First-principles data

crystal  symmetry  functional  cohesive energy [eV/atom]
Ni2B  I4/mcm  r2SCAN+rVV10  5.67